crystal, case, method, remark, result
"clean Ge(001)-2×1, with its top layer of Si", "reaction GeH4(g) → GeH3* + H* (dissociative adsorption) at the two atoms of one dimer (bare Si and bare Si), 2.56 nm² cell", transition-state theory on rev-vdW-DF2//r2SCAN+rVV10, r2SCAN+rVV10 missed its lab check on barriers, "decadic logarithm of the rate per available site in 1/s, from the gas phase over the barrier, at 1 Torr and 300 °C 2.6; decadic logarithm of the rate per available site in 1/s, from the gas phase over the barrier, at 1 Torr and 400 °C 2.6; decadic logarithm of the rate per available site in 1/s, from the gas phase over the barrier, at 1 Torr and 500 °C 2.7; log₁₀ of the first-order rate constant for reaction from the adsorbed state, in s⁻¹, at 300 °C 9.2; log₁₀ of the first-order rate constant for reaction from the adsorbed state, in s⁻¹, at 400 °C 9.7; log₁₀ of the first-order rate constant for reaction from the adsorbed state, in s⁻¹, at 500 °C 10.0"
"Cl-covered Si(001)-2×1, strained by +3.0% in its plane", "reaction SiH4(g) + Cl* → H* + SiH3Cl(g) (exchange with a surface group; the two bonds swap partners) at a surface Si atom, lateral cell area of 2.51 nm²", transition-state theory on ωB97M-V//r2SCAN+rVV10 with a CCSD(T) cluster correction, not checked against measurements, "decadic logarithm of the rate per available site in 1/s, from the gas phase over the barrier, at 1 Torr and 400 °C -8.4; decadic logarithm of the rate per available site in 1/s, from the gas phase over the barrier, at 1 Torr and 600 °C -5.7; decadic logarithm of the rate per available site in 1/s, from the gas phase over the barrier, at 1 Torr and 800 °C -4.0; decadic logarithm of the rate per available site in 1/s, from the gas phase over the barrier, at 1 Torr and 1000 °C -2.8"
hydroxylated α-cristobalite SiO2(101) with 4.9 single silanols per nm², "etch step (*O)SiF3 + HCl(g) → *OH + SiClF3(g) (HCl breaking the last Si-O back bond; once the site has reacted with 2 HF), A = 1.63 nm² per surface cell", transition-state theory on r2SCAN+rVV10, this method missed its lab check on barriers, "log10 of the rate in s⁻¹ at which a free site reacts over the barrier with the gas at 1 Torr, 25 °C -12.7; log10 of the rate in s⁻¹ at which a free site reacts over the barrier with the gas at 1 Torr, 250 °C -6.5; log10 of the rate in s⁻¹ at which a free site reacts over the barrier with the gas at 1 Torr, 600 °C -3.1; log10 of the first-order rate constant in s⁻¹ for reaction of the adsorbed reactant at 25 °C -10.5; log10 of the first-order rate constant in s⁻¹ for reaction of the adsorbed reactant at 250 °C -1.0; log10 of the first-order rate constant in s⁻¹ for reaction of the adsorbed reactant at 600 °C 4.0"
H-terminated Si(001)-(2×1) with one subsurface C atom directly below the reaction site, "reaction Ge2H6(g) + H* → GeH3* + GeH4(g) (exchange with a surface group; the molecule's Ge atom gives one of its own H atoms to the leaving group, and takes the surface's) at a surface Si atom, lateral cell area of 2.36 nm²", transition-state theory on ωB97M-V//r2SCAN+rVV10, not checked against measurements, "decadic logarithm of the rate per available site in 1/s, from the gas phase over the barrier, at 1 Torr and 400 °C -6.9; decadic logarithm of the rate per available site in 1/s, from the gas phase over the barrier, at 1 Torr and 600 °C -4.5; decadic logarithm of the rate per available site in 1/s, from the gas phase over the barrier, at 1 Torr and 800 °C -3.0; decadic logarithm of the rate per available site in 1/s, from the gas phase over the barrier, at 1 Torr and 1000 °C -1.9; log₁₀ of the first-order rate constant for reaction from the adsorbed state, in s⁻¹, at 400 °C 0.9; log₁₀ of the first-order rate constant for reaction from the adsorbed state, in s⁻¹, at 600 °C 3.8"
"hydroxylated ZrO2 (monoclinic) (001), 7.5 bridging OH/nm^2", "reaction O-Hf(NEtMe)3* + H2O → O-Hf(NEtMe)2(OH)* + HNEtMe (co-reactant's ligand exchange; following O-H* + Hf(NEtMe)4 → O-Hf(NEtMe)3* + HNEtMe; the grafted Hf is bonded to two O and one OH of the surface), lateral cell area of 1.07 nm²", transition-state theory on RPBE//r2SCAN+rVV10, r2SCAN+rVV10 missed its lab check on barriers; a higher saddle may lie on the way; the barrier may be largely the molecule's release from another site, "decadic logarithm of the rate per available site in 1/s, from the gas phase over the barrier, at 1 Torr and 100 °C -5.5; decadic logarithm of the rate per available site in 1/s, from the gas phase over the barrier, at 1 Torr and 200 °C -4.0; decadic logarithm of the rate per available site in 1/s, from the gas phase over the barrier, at 1 Torr and 300 °C -3.0; decadic logarithm of the rate per available site in 1/s, from the gas phase over the barrier, at 1 Torr and 400 °C -2.3; log₁₀ of the first-order rate constant for reaction from the adsorbed state, in s⁻¹, at 100 °C 3.0; log₁₀ of the first-order rate constant for reaction from the adsorbed state, in s⁻¹, at 200 °C 5.0"
otherwise Cl-covered Ge(001) with a (2×1) reconstruction, "reaction SiH3CH3(g) → SiH2CH3* + H* (dissociative adsorption) at the two atoms of one dimer (bare Ge and bare Ge), lateral cell area of 2.56 nm²", transition-state theory on RPBE//r2SCAN+rVV10, r2SCAN+rVV10 missed its lab check on barriers, "decadic logarithm of the rate per available site in 1/s, from the gas phase over the barrier, at 1 Torr and 300 °C -4.2; decadic logarithm of the rate per available site in 1/s, from the gas phase over the barrier, at 1 Torr and 400 °C -3.3; decadic logarithm of the rate per available site in 1/s, from the gas phase over the barrier, at 1 Torr and 500 °C -2.6"
"clean Si(001)-(2×1) with a single substitutional Ga in the top layer, at the nearest equivalent site not directly bonded to the reaction site", "reaction SiH2Cl2(g) → SiHCl2* + H* (dissociative adsorption) at the two atoms of one dimer (bare Si and bare Si), lateral cell area of 2.36 nm²", transition-state theory on HSE06-D3(BJ)//r2SCAN+rVV10, r2SCAN+rVV10 missed its lab check on barriers, "decadic logarithm of the rate per available site in 1/s, from the gas phase over the barrier, at 1 Torr and 400 °C 3.6; decadic logarithm of the rate per available site in 1/s, from the gas phase over the barrier, at 1 Torr and 600 °C 3.1; decadic logarithm of the rate per available site in 1/s, from the gas phase over the barrier, at 1 Torr and 800 °C 2.8; decadic logarithm of the rate per available site in 1/s, from the gas phase over the barrier, at 1 Torr and 1000 °C 2.7; log₁₀ of the first-order rate constant for reaction from the adsorbed state, in s⁻¹, at 400 °C 9.0; log₁₀ of the first-order rate constant for reaction from the adsorbed state, in s⁻¹, at 600 °C 9.6"
H-terminated AlN(0001), "reaction CH3(g) + H* → CH4(g) (abstraction by a radical) at a surface Al atom, H-covered to 0.75 monolayer, 1.00 nm² periodic surface cell", transition-state theory on r2SCAN+rVV10, this method missed its lab check on barriers, "decadic logarithm of the rate per available site in 1/s, from the gas phase over the barrier, at 1 Torr and 1350 °C 4.8; decadic logarithm of the rate per available site in 1/s, from the gas phase over the barrier, at 1 Torr and 1600 °C 4.6; log₁₀ of the first-order rate constant for reaction from the adsorbed state, in s⁻¹, at 1100 °C 11.0; log₁₀ of the first-order rate constant for reaction from the adsorbed state, in s⁻¹, at 1350 °C 11.2; log₁₀ of the first-order rate constant for reaction from the adsorbed state, in s⁻¹, at 1600 °C 11.4"
clean (001) facet of m-WO3, "ligand transfer O* + SOCl2 → O-SOCl* + Cl*, which hands Cl to a top W atom (originally bonded to 5 O), A = 1.08 nm² per surface cell", transition-state theory on HSE06-D3(BJ)//r2SCAN+rVV10, not checked against measurements, "log10 of the rate in s⁻¹ at which a free site reacts over the barrier with the gas at 1 Torr, 150 °C -3.8; log10 of the rate in s⁻¹ at which a free site reacts over the barrier with the gas at 1 Torr, 250 °C -3.0; log10 of the rate in s⁻¹ at which a free site reacts over the barrier with the gas at 1 Torr, 350 °C -2.5; log10 of the first-order rate constant in s⁻¹ for reaction of the adsorbed reactant at 150 °C -1.3; log10 of the first-order rate constant in s⁻¹ for reaction of the adsorbed reactant at 250 °C 1.3; log10 of the first-order rate constant in s⁻¹ for reaction of the adsorbed reactant at 350 °C 3.1"